Gd$_{2}$MgGe$_{2}$ (P4/mbm) by PBE → ρ 6.93 g/cm3, crystal binding energy relative to isolated atoms 4.04 eV per atom, electronic DOS g(E$_{F}$) 0.30 per eV per atom
V$_{2}$OF$_{2}$ (C2/c) by r2SCAN+U+rVV10 → ρ 4.43 g/cm3, ΔE vs. competing phases 149 meV atom⁻¹
ZrTiCo$_{4}$ (R$\bar{3}$m) by PBE → ρ 8.01 g/cm3, ΔE vs. competing phases 6 meV atom⁻¹, crystal binding energy relative to isolated atoms 5.58 eV per atom, electronic DOS g(E$_{F}$) 1.36 per eV per atom
BaSrPtH6 (C2221) by r²SCAN → ρ 5.91 g/cm3, ΔE vs. competing phases 9 meV atom⁻¹, crystal binding energy relative to isolated atoms 3.28 eV per atom
LiMg$_{2}$Ga (Fm$\bar{3}$m) by r²SCAN → ρ 2.87 g/cm3, ΔE vs. competing phases 3 meV atom⁻¹, crystal binding energy relative to isolated atoms 2.16 eV per atom, electronic DOS g(E$_{F}$) 0.22 per eV per atom
vacancy-ordered double perovskite Cs$_{2}$TeI$_{6}$ by r2SCAN+rVV10 → ρ 4.81 g/cm3, ΔE vs. competing phases -82 meV atom⁻¹, crystal binding energy relative to isolated atoms 2.37 eV per atom; vs observed: density 4.83 g/cm³ (K2PtCl6 type, calculated from X-ray cell, X-ray powder diffraction)
Nb$_{2}$SnB (P6$_{3}$/mmc) by r²SCAN → ρ 7.98 g/cm3, ΔE vs. competing phases 29 meV atom⁻¹, crystal binding energy relative to isolated atoms 6.06 eV per atom, electronic DOS g(E$_{F}$) 0.51 per eV per atom
WRe$_{2}$Ni (Cmcm) by r²SCAN → ρ 18.34 g/cm3, crystal binding energy relative to isolated atoms 6.94 eV per atom, electronic DOS g(E$_{F}$) 0.75 per eV per atom